Simulation summary

TiNb3C4 (space group Pm-3m, cubic), constrained to the Nb3CrC4 lattice
functional: HSE06
theoretical energy band gap: 0.00 eV

Ti8Pd (space group I4/mmm)
functional: r²SCAN
theoretical energy band gap: 0.00 eV